* α-MoB(001)/cubic GaP(110) interface: r2SCAN+rVV10 with HSE06 band edges (remark: this method failed a lab check: a barrier's change between two metals on one substrate) electron barrier 0.72 eV, hole barrier 1.50 eV
* cubic RhSi(110)/tetragonal AlGaAs2(112) [zincblende (110)] interface: r2SCAN+rVV10 with HSE06 band edges (remark: this method failed a lab check: a barrier's change between two metals on one substrate) electron barrier 0.94 eV, hole barrier 0.81 eV
* perovskite Ti3AlN(110)/cubic Mo3Si(110): r2SCAN+rVV10 work of separation 5.65 J/m², shortest distance across 2.53 Å, contact potential -0.38 eV
* Immm CsO(011) on I4/mmm Ba4Sb2O(101): r2SCAN+rVV10 work of separation 0.42 J/m², shortest distance across 2.51 Å, interface dipole -1.00 eV
* TaN(11-20) (P-62m)/zircon-type HfSiO4(110) interface: r2SCAN+rVV10 with HSE06 band edges (remark: this method failed a lab check: a barrier's change between two metals on one substrate) electron barrier 3.21 eV, hole barrier 4.08 eV
* NiAl(110) deposited on BeO(11−20): r2SCAN+rVV10 with HSE06 band edges electron barrier 5.09 eV
* monolayer Bi2Te3 on Ni(111): r2SCAN+rVV10 unrelaxed work of separation 1.421 J/m², spacing 2.195 Å, work function of the contact 5.026 eV, change of vacuum level on adding the sheet -0.547 eV
* YPd3 on Si(001): r2SCAN with HSE06 band edges (remark: this method failed its lab check) electron barrier 0.55 eV, hole barrier 0.57 eV
* In0.25Al0.75As0.4375P0.5625/InxAl1−xP (x = 0.4375) heterostructure, pseudomorphic on GaAs(001): HSE06 + SOC electron barrier from the first layer into the second -0.017 eV, hole barrier from the first layer into the second 0.177 eV, computed first layer's gap 2.017 eV, computed second layer's gap 2.177 eV
* orthorhombic Cu3Sn(021)/cubic SrSe(100): r2SCAN+rVV10 (remark: this method failed a lab check: work of separation) work of separation 0.88 J/m²
* trigonal PtSe2(0001)/CaFe2O4-type SrIn2O4(100): r2SCAN+rVV10 (remark: this method failed a lab check: work of separation) work of separation 0.61 J/m²
* P63/mmc Ru(10-10) on F-43m ErNiSb(110): r2SCAN+rVV10 shortest distance across 2.27 Å, interface dipole 1.13 eV